Compound & Space group & System & Functional & Result \\
\hline
ScGaN$_2$ & R$\bar{3}$m & (10$\bar{1}$0) in-plane biaxial strain of +1%, no out-of-plane cell relaxation & DFT (PBE) & lowest zone-center optical phonon frequency (negative if imaginary) 109.8 1/cm; mean clamped-ion dielectric constant 9.215; static refractive index n(0) averaged over directions 3.036 \\
PbZnSe$_2$ & R$\bar{3}$m & -3.6% isotropic strain within the (0001) plane & DFT (PBEsol) & lowest zone-center optical phonon frequency (negative if imaginary) 34.32 1/cm \\
α-tungsten disilicide & - & -1.2% isotropic strain within the (001) plane & DFT (PBEsol) & lowest zone-center optical phonon frequency (negative if imaginary) 276.2 1/cm \\
θ-TaN & P-6m2 & -3% biaxial strain in the (0001) plane & MACE-MPA-0 (machine-learned potential) & lowest zone-center optical phonon frequency (negative if imaginary) 438.8 1/cm \\
D022 TaAl3 & I4/mmm & -1% uniaxial strain along [001] & PET-OMat-S (machine-learned potential) & lowest zone-center optical phonon frequency (negative if imaginary) 170.2 1/cm \\
orthorhombic ruthenium diboride & - & uniaxial strain ∥ [001]: +2% & r2SCAN meta-GGA & lowest zone-center optical phonon frequency (negative if imaginary) 140.2 1/cm \\
Ba2MnSnO6 & P-3m1 & - & MACE-MPA-0 (machine-learned potential) & lowest zone-center optical phonon frequency (negative if imaginary) 39.53 1/cm \\
AuCuSn2 & P-3m1 & - & DFT (PBE) & lowest zone-center optical phonon frequency (negative if imaginary) 75.91 1/cm \\